Simulation summary

Compound  Space group  Case  measured  Functional  Result
alpha-GeTe  No. 160  Br substitutional on Te (Br_Te), 1 out of 16  -  DFT (PBEsol)  lattice parameter a 4.140 angstrom; lattice parameter c 10.45 angstrom; mean distance between the dopant and its 6 nearest neighbours 3.028 angstrom; ΔV_atom/V_atom -0.582 %
wurtzite AlP  P63mc  O substituting for P, 1 in 18  -  DFT (PBE)  lattice parameter a 3.853 angstrom; lattice parameter c 6.301 angstrom; mean distance between the dopant and its 4 nearest neighbours 2.097 angstrom; ΔV_atom/V_atom -2.938 %
tetragonal HfO2  -  with +0.5% equibiaxial strain applied parallel to (001)  -  DFT (PBEsol)  lattice parameter a 3.570 angstrom; lattice parameter c 5.121 angstrom
Al2CuNi  No. 123  Pt substitutional on Ni (Pt_Ni), 25% Pt substitution  -  DFT (PBEsol)  lattice parameter a 2.927 angstrom; lattice parameter c 5.896 angstrom; mean distance between the dopant and its 8 nearest neighbours 2.573 angstrom; ΔV_atom/V_atom 2.888 %
Hg2Se3Te3Zn4  No. 156  Sb substitutional on Te (Sb_Te) (site 2 of 3), 1 out of 9  -  DFT (PBEsol)  lattice parameter a 4.208 angstrom; lattice parameter c 21.13 angstrom; mean distance between the dopant and its 4 nearest neighbours 2.578 angstrom; ΔV_atom/V_atom -0.545 %
As4AuPt3Sr4  No. 25  -  -  DFT (PBE)  lattice parameter a 4.337 angstrom; cell parameter along the b axis 9.041 angstrom; lattice parameter c 7.535 angstrom
Si3C2Ge  I-4m2  -  -  DFT (PBE)  lattice parameter a 3.282 angstrom; lattice parameter c 14.91 angstrom; density 3.741 g/cm^3; average distance from each atom to its closest neighbor 2.002 angstrom; shortest interatomic distance 1.934 angstrom
InP  -  -  a = 5.869 Å (sphalerite, 298 K)  DFT (PBEsol)  lattice parameter a 5.879 angstrom
HfTiO4  I-4m2  -  HfTiO4 (Pbcn): density = 7.21 g/cm³  DFT (PBEsol)  lattice parameter a 3.885 angstrom; lattice parameter c 10.04 angstrom; density 6.364 g/cm^3; average distance from each atom to its closest neighbor 1.978 angstrom; shortest interatomic distance 1.966 angstrom
thiogallate-type Al2CdS4  -  -  a = 5.56, c = 10.32 Å (tI14 defect sphalerite superstructure)  DFT (PBEsol)  lattice parameter a 5.522 angstrom; lattice parameter c 10.14 angstrom
Ge2SiSn  No. 156  -  -  DFT (PBE)  lattice parameter a 4.179 angstrom; lattice parameter c 20.52 angstrom
In2SeTe  No. 186  -  -  r2SCAN+D3(BJ)  lattice parameter a 4.173 angstrom; lattice parameter c 17.53 angstrom